Calculations on a freestanding [21̄1̄0]-oriented nanowire, 0.98 nm in diameter, of trigonal Pt₂Al₃ [#164] (20 atoms per repeat, as Al12Pt8, 300 K, current along the wire) with PBEsol on rescaled r²SCAN geometries (remark: not checked against measurements; partly reconstructed from the ideal cut) yield a G_ball of 8.07 G₀, a Sharvin conductance per unit area of 0.828 ×10¹⁵ S/m², a specific ballistic conductance (G/A) divided by its bulk value of 1.71 and a conductivity relative to bulk at the same constant relaxation time of 1.06.
With RPBE on rescaled r²SCAN geometries, we obtain for a freestanding [101̄0]-oriented nanowire, 0.44 nm in diameter, of trigonal ditantalum nitride [#164] (6 atoms per repeat, as Ta4N2, 300 K, current along the wire) (remark: not checked against measurements; functionals differ widely on its moments; very sensitive to the Fermi level; another spin state competes) a ballistic Landauer conductance at μ − EF = -0.2 eV of 2.86 G₀, a ballistic Landauer conductance at μ − EF = -0.1 eV of 1.83 G₀, a ballistic Landauer conductance at μ − EF = +0.1 eV of 1.90 G₀ and a ballistic Landauer conductance at μ − EF = +0.2 eV of 2.10 G₀.
Calculations on a freestanding [001]-oriented nanowire, 1.27 nm in diameter, of tetragonal titanium aluminide [#123] (indices of the four-atom cell, 32 atoms per repeat, as Al16Ti16, 300 K, current along the wire) with PBEsol on rescaled r²SCAN geometries (remark: not checked against measurements) yield a G_ball of 8.16 G₀, a Sharvin conductance per unit area of 0.505 ×10¹⁵ S/m², a specific ballistic conductance (G/A) divided by its bulk value of 0.682, a conductivity relative to bulk at the same constant relaxation time of 0.373 and a ratio of majority-spin to total ballistic conductance of 56 %.
With r²SCAN, we obtain for a free-standing 0.92 nm diameter [110] nanowire of Nb3Al [Pm-3n] (28 atoms per repeat, as Al7Nb21, 300 K, current along the wire) (remark: not checked against measurements; magnetic here, unlike the bulk, perhaps spuriously; functionals differ widely on its moments) a ballistic Landauer conductance at μ − EF = -0.2 eV of 1.78 G₀, a ballistic Landauer conductance at μ − EF = -0.1 eV of 1.54 G₀, a ballistic Landauer conductance at μ − EF = +0.1 eV of 1.08 G₀ and a ballistic Landauer conductance at μ − EF = +0.2 eV of 1.41 G₀.